Calculated properties

r2SCAN predicts that NdP₅ (space group P2₁/m) (at 600 K) has a κL along a of 2.3 W/m·K, a κL,b of 3.9 W/m·K and a c-axis lattice thermal conductivity of 3.4 W/m·K.

r2SCAN predicts that Lu₂TiO₅ (space group Pnma) (at 600 K) has a phonon thermal conductivity (κph) of 3.7 W/m·K, an isotope-pure lattice thermal conductivity (LTC) of 3.7 W/m·K, a phonon thermal conductivity for a grain size of 100 nm of 2.8 W/m·K, a phononic thermal diffusivity of 1.2 mm²/s, a constant-volume heat capacity of 3.01 MJ/(m³ K) and a heat-capacity-weighted mean anharmonic linewidth relative to frequency (%) of 5.0.

r2SCAN gives NiZr₂S₄ (space group Cm) (at 300 K) a phonon thermal conductivity (κph) of 10 W/m·K, an isotope-pure lattice thermal conductivity (LTC) of 10 W/m·K, a phonon thermal conductivity for a grain size of 100 nm of 4.9 W/m·K, a phononic thermal diffusivity of 5.2 mm²/s, a constant-volume heat capacity of 1.92 MJ/(m³ K) and a heat-capacity-weighted mean anharmonic linewidth relative to frequency (%) of 1.3.

r2SCAN+rVV10 predicts that GeTe₂F₁₂ (space group Pnnm) (at 300 K) has a κL along a of 0.48 W/m·K, a κL,b of 0.80 W/m·K and a c-axis lattice thermal conductivity of 0.85 W/m·K.

r2SCAN predicts that InIrSe₃ (space group C2/m) (at 600 K) has a phonon thermal conductivity (κph) of 3.8 W/m·K, an isotope-pure lattice thermal conductivity (LTC) of 3.9 W/m·K, a phonon thermal conductivity for a grain size of 100 nm of 2.3 W/m·K, a phononic thermal diffusivity of 2.2 mm²/s, a constant-volume heat capacity of 1.76 MJ/(m³ K) and a heat-capacity-weighted mean anharmonic linewidth relative to frequency (%) of 2.2.

r2SCAN gives Sr₂SnO(PO₄)₂ (space group C2/c) (at 300 K) a κL along a of 2.0 W/m·K, a κL,b of 1.5 W/m·K and a c-axis lattice thermal conductivity of 1.8 W/m·K.

r2SCAN predicts that Ag₃GeSe₂S₂ (space group C2) (at 300 K) (remark: metallic, and in good metals electrons carry most of the heat; the lattice part leaves out scattering by electrons, so may be too high) has a κL along a of 0.77 W/m·K, a κL,b of 0.65 W/m·K and a c-axis lattice thermal conductivity of 0.72 W/m·K.

r2SCAN gives Sr₆Sc₂Al₄O₁₅ (space group C2) (at 300 K) a κL along a of 2.0 W/m·K, a κL,b of 2.3 W/m·K and a c-axis lattice thermal conductivity of 2.0 W/m·K.

r2SCAN+U predicts that PdCrSbO₆ (space group P4₂nm) (at 300 K) has a phonon thermal conductivity (κph) of 29 W/m·K, an isotope-pure lattice thermal conductivity (LTC) of 30 W/m·K, a phonon thermal conductivity for a grain size of 100 nm of 16 W/m·K, a phononic thermal diffusivity of 11 mm²/s, a constant-volume heat capacity of 2.75 MJ/(m³ K) and a heat-capacity-weighted mean anharmonic linewidth relative to frequency (%) of 0.61.

r2SCAN+rVV10 predicts that Sr₂ZnBiSb (space group Cmc2₁) (at 300 K) has a phonon thermal conductivity (κph) of 1.1 W/m·K, an isotope-pure lattice thermal conductivity (LTC) of 1.1 W/m·K, a phonon thermal conductivity for a grain size of 100 nm of 0.88 W/m·K, a phononic thermal diffusivity of 0.91 mm²/s, a constant-volume heat capacity of 1.25 MJ/(m³ K) and a heat-capacity-weighted mean anharmonic linewidth relative to frequency (%) of 2.9.

r2SCAN+rVV10 predicts that chalcopyrite-type ZnSnSb₂ (at 600 K) has a phonon thermal conductivity (κph) of 5.2 W/m·K, an isotope-pure lattice thermal conductivity (LTC) of 5.3 W/m·K, a phonon thermal conductivity for a grain size of 100 nm of 2.9 W/m·K, a phononic thermal diffusivity of 4.0 mm²/s, a constant-volume heat capacity of 1.32 MJ/(m³ K) and a heat-capacity-weighted mean anharmonic linewidth relative to frequency (%) of 2.1.

r2SCAN gives BiMgVO₅ (space group P2₁/c) (at 300 K) a κL along a of 3.1 W/m·K, a κL,b of 2.6 W/m·K and a c-axis lattice thermal conductivity of 3.3 W/m·K.